DFT results

Task: estimate the DFT (r2SCAN) result for an O atom (bonded to 2 In and 1 Zn; 2.66 Å from the defect) at an O vacancy holding one H (charge -1; as H on metal; the missing O was bonded to 3 In; nearest metals In at 2.0 Å, In at 2.2 Å, In at 2.3 Å, Ga at 3.2 Å and Zn at 3.6 Å) in InGaZnO4 in a low-density amorphous state at 4.75 g/cm³ (remark: not checked against measurements; a learned potential made the glass; it may ionize in a larger cell; metals trap two of the electrons, and in HSE06 such forms are almost never as stable as charge +1; without the cell's charged background, about 0.2 eV higher per unit of positive charge; with the core hole its sign may differ).
Answer: O 1s XPS binding energy shift (initial-state approximation) referenced to the mean of all O sites in the defect-free film -0.58 eV and initial-state ΔBE(O 1s) vs. the same atom without the defect -0.25 eV

Q: What does DFT (r2SCAN) give for an O atom (bonded to 3 Ga; 2.64 Å from the defect) at an O vacancy holding two H (charge 0; as two H on metals; the missing O was bonded to 1 In and 2 Ga; nearest metals Ga at 1.8 Å, In at 2.2 Å, Ga at 2.5 Å, Ga at 2.9 Å and Ga at 3.5 Å) in amorphous In-Ga oxide (In:Ga = 3:1) (remark: not checked against measurements; a learned potential made the glass; with the core hole its sign may differ)?
A: The O 1s XPS binding energy shift (initial-state approximation) referenced to the mean of all O sites in the defect-free film is 0.00 eV and the initial-state ΔBE(O 1s) vs. the same atom without the defect is -0.31 eV.

Task: estimate the DFT (r2SCAN) result for an O atom (bonded to 1 Ga and 2 Zn; 2.81 Å from the defect) at an O vacancy (charge +2; the missing O was bonded to 2 Ga and 1 Zn; nearest metals Ga at 1.8 Å, Zn at 2.0 Å, Ga at 2.7 Å, Zn at 3.0 Å and Zn at 3.5 Å) in amorphous In-Ga-Zn-O (In:Ga:Zn = 1:3:6) (remark: not checked against measurements; a learned potential made the glass; includes a lasting rearrangement of the glass; without the cell's charged background, about 0.2 eV higher per unit of positive charge; with the core hole its sign may differ).
Answer: O 1s XPS binding energy shift (initial-state approximation) referenced to the mean of all O sites in the defect-free film 0.03 eV and initial-state ΔBE(O 1s) vs. the same atom without the defect 0.11 eV

Task: estimate the DFT (r2SCAN) result for an O atom (bonded to 3 In and 1 Zn; to 3 In without the defect; 2.72 Å from the defect) at an O vacancy holding one H (charge -1; as H on metal; the missing O was bonded to 3 In; nearest metals In at 1.9 Å, In at 2.2 Å, In at 2.4 Å, In at 2.5 Å and Ga at 3.6 Å) in amorphous In-Ga-Zn oxide (In:Ga:Zn = 5:1:6) (remark: not checked against measurements; a learned potential made the glass; it may ionize in a larger cell; metals trap two of the electrons, and in HSE06 such forms are almost never as stable as charge +1; includes a lasting rearrangement of the glass; without the cell's charged background, about 0.2 eV higher per unit of positive charge; with the core hole its sign may differ).
Answer: O 1s XPS binding energy shift (initial-state approximation) referenced to the mean of all O sites in the defect-free film -0.53 eV and initial-state ΔBE(O 1s) vs. the same atom without the defect -0.19 eV